Computed values

At the r2SCAN ΔSCF on r2SCAN+rVV10 geometries level, a W atom (bonded to 4 N, and to Ni of the surface) of intact adsorbed W(NtBu)2(NMe2)2 on clean NiSi(010) (Pnma setting, b the shortest axis) (coverage 0.44 × 10¹⁴ cm⁻²) (remark: not checked against measurements; the thin slab distorts; the surface is metastable, as it has a lower form; partly dissociated, with a bond stretched by over 18%; less sure for a transition metal in a compound) shows a core-level W 4f7/2 binding-energy shift (relative to W bonded to 4 N in gaseous W(NtBu)2(NMe2)2, after adding the adsorbate-free surface's work function) of -0.93 eV, an initial-state part of the W 4f7/2 shift (relative to W bonded to 4 N in gaseous W(NtBu)2(NMe2)2, after adding the adsorbate-free surface's work function) of 2.09 eV and a final-state (screening) part of the W 4f7/2 shift (relative to W bonded to 4 N in gaseous W(NtBu)2(NMe2)2, after adding the adsorbate-free surface's work function) of -3.02 eV.
According to RPBE ΔSCF on r2SCAN+rVV10 geometries, a W atom (in C10H24N3W; bonded to 3 N, and to Mo of the surface) of reacted W(NtBu)2(NMe2)2 (split into C10H24N3W (on Mo) and C2H6N (on Mo)) on uncovered (110) face of molybdenum (coverage 0.65 × 10¹⁴ cm⁻²) (remark: not checked against measurements; other products may be lower; less sure for a transition metal in a compound) has a core-level W 4f7/2 binding-energy shift (relative to W bonded to 4 N in gaseous W(NtBu)2(NMe2)2, after adding the adsorbate-free surface's work function) of -1.55 eV.